Within RPBE, an isolated Cu adatom on Ir(111) under 1.5% biaxial compressive strain (remark: not checked against measurements) is found to have a hopping diffusion barrier in the easiest direction of 0.129 eV.